Calculated properties

Q: What does LAK on r2SCAN geometries give for an O atom (bonded to 2 In, 1 Ga and 1 Zn; 2.92 Å from the defect) at an O vacancy holding one H (charge -1; as H on metal; the missing O was bonded to 2 In and 1 Zn; nearest metals In at 1.9 Å, Zn at 2.2 Å, In at 2.2 Å, Ga at 3.3 Å and Ga at 3.6 Å) in non-crystalline InGaZnO4 (remark: such values missed their lab check; a learned potential made the glass; it may ionize in a larger cell; metals trap two of the electrons, and in HSE06 such forms are almost never as stable as charge +1; includes a lasting rearrangement of the glass; the sign means little, as η is near 1)?
A: The quadrupole coupling C_Q of ¹⁷O is -2.05 MHz.